Zr2Br3Cl3 (Pm)
functional: r²SCAN+rVV10
me* (DOS): 2.4 m_0
effective density of states at the conduction band edge at 300 K: 9.1e+19 per cm³
energy of the next conduction band above the lowest one: 0.18 eV
hole effective mass mh*: 0.26 m_0
valence band DOS mass: 2.8 m_0
effective density of states in the valence band at 300 K: 1.2e+20 per cm³

C18H16O5S (P-1)
functional: r²SCAN+rVV10
me* (DOS): 5.7 m_0
effective density of states at the conduction band edge at 300 K: 3.4e+20 per cm³
energy of the next conduction band above the lowest one: 0.01 eV
hole effective mass mh*: 8.3 m_0
valence band DOS mass: 8.0 m_0
effective density of states in the valence band at 300 K: 5.6e+20 per cm³

Cs4BrCl3 (Pm-3m)
functional: r²SCAN+rVV10
me* (DOS): 0.41 m_0
effective density of states at the conduction band edge at 300 K: 6.5e+18 per cm³
energy of the next conduction band above the lowest one: 0.31 eV
hole effective mass mh*: 1.9 m_0
valence band DOS mass: 10 m_0
effective density of states in the valence band at 300 K: 8.2e+20 per cm³

Rb3NpPu2S6 (C2/m)
functional: r²SCAN+rVV10
me* (DOS): 6.9 m_0
effective density of states at the conduction band edge at 300 K: 4.5e+20 per cm³
spacing of the two lowest conduction bands in the spin channel of the CBM: 0.04 eV
energy of the opposite-spin conduction band minimum above the CBM: 0.85 eV
hole effective mass mh*: 2.0 m_0
valence band DOS mass: 1.8 m_0

PtC6N4H12Cl2 (P-1)
functional: r²SCAN+rVV10
me* (DOS): 10 m_0
effective density of states at the conduction band edge at 300 K: 8.2e+20 per cm³
energy of the next conduction band above the lowest one: 0.39 eV
hole effective mass mh*: 3.1 m_0
valence band DOS mass: 7.3 m_0
effective density of states in the valence band at 300 K: 4.9e+20 per cm³

BaAl2SnS6 (C2/c)
functional: r²SCAN+rVV10
me* (DOS): 0.39 m_0
effective density of states at the conduction band edge at 300 K: 6e+18 per cm³
energy of the next conduction band above the lowest one: 0.89 eV
hole effective mass mh*: 3.1 m_0
valence band DOS mass: 5.9 m_0
effective density of states in the valence band at 300 K: 3.6e+20 per cm³

Tl2LaHoS4 (P2/m)
functional: r²SCAN+rVV10
me* (DOS): 1.7 m_0
effective density of states at the conduction band edge at 300 K: 5.3e+19 per cm³
energy of the next conduction band above the lowest one: 0.03 eV
hole effective mass mh*: 0.41 m_0
valence band DOS mass: 0.44 m_0
effective density of states in the valence band at 300 K: 7.2e+18 per cm³

KTbSiS4 (P21)
functional: r²SCAN+rVV10
me* (DOS): 2.1 m_0
effective density of states at the conduction band edge at 300 K: 7.7e+19 per cm³
energy of the next conduction band above the lowest one: 0.45 eV
hole effective mass mh*: 1.4 m_0
valence band DOS mass: 4.1 m_0
effective density of states in the valence band at 300 K: 2.1e+20 per cm³

RbLu(SeO3)2 (P63mc)
functional: r2SCAN meta-GGA
me* (DOS): 5.2 m_0
effective density of states at the conduction band edge at 300 K: 2.9e+20 per cm³
energy of the next conduction band above the lowest one: 0.00 eV
hole effective mass mh*: 3.2 m_0
valence band DOS mass: 5.3 m_0
effective density of states in the valence band at 300 K: 3.1e+20 per cm³

Rb3HSe (Pm-3m)
functional: r²SCAN+rVV10
me* (DOS): 0.35 m_0
effective density of states at the conduction band edge at 300 K: 5.2e+18 per cm³
energy of the next conduction band above the lowest one: 0.63 eV
hole effective mass mh*: 1.8 m_0
valence band DOS mass: 3.5 m_0
effective density of states in the valence band at 300 K: 1.6e+20 per cm³

Bi4MgO8 (P-1)
functional: r2SCAN meta-GGA
me* (DOS): 1.6 m_0
effective density of states at the conduction band edge at 300 K: 5.2e+19 per cm³
energy of the next conduction band above the lowest one: 1.71 eV
hole effective mass mh*: 1.8 m_0
valence band DOS mass: 2.7 m_0
effective density of states in the valence band at 300 K: 1.1e+20 per cm³

Rb2Ag2US4 (C2/m)
functional: r²SCAN+rVV10
me* (DOS): 2.4 m_0
effective density of states at the conduction band edge at 300 K: 9.6e+19 per cm³
spacing of the two lowest conduction bands in the spin channel of the CBM: 0.12 eV
energy of the opposite-spin conduction band minimum above the CBM: 0.77 eV
hole effective mass mh*: 2.5 m_0
valence band DOS mass: 3.1 m_0

CsFeF3 (C2/c)
functional: r²SCAN+U
me* (DOS): 7.3 m_0
effective density of states at the conduction band edge at 300 K: 5e+20 per cm³
spacing of the two lowest conduction bands in the spin channel of the CBM: 0.00 eV
energy of the opposite-spin conduction band minimum above the CBM: 0.10 eV
valence band DOS mass: 17 m_0
effective density of states in the valence band at 300 K: 1.8e+21 per cm³

KSi2N3 (Cmc21)
functional: r2SCAN meta-GGA
me* (DOS): 1.3 m_0
effective density of states at the conduction band edge at 300 K: 3.6e+19 per cm³
energy of the next conduction band above the lowest one: 0.00 eV
hole effective mass mh*: 1.0 m_0
valence band DOS mass: 1.2 m_0
effective density of states in the valence band at 300 K: 3.5e+19 per cm³

CrV3O8 (Cm)
functional: r²SCAN+U
me* (DOS): 4.6 m_0
effective density of states at the conduction band edge at 300 K: 2.5e+20 per cm³
spacing of the two lowest conduction bands in the spin channel of the CBM: 0.20 eV
energy of the opposite-spin conduction band minimum above the CBM: 0.86 eV
hole effective mass mh*: 5.9 m_0
valence band DOS mass: 9.1 m_0

Cs2Li4BiAs (Pmm2)
functional: r²SCAN+rVV10
me* (DOS): 0.23 m_0
effective density of states at the conduction band edge at 300 K: 2.7e+18 per cm³
energy of the next conduction band above the lowest one: 0.56 eV
hole effective mass mh*: 0.43 m_0
valence band DOS mass: 1.0 m_0
effective density of states in the valence band at 300 K: 2.7e+19 per cm³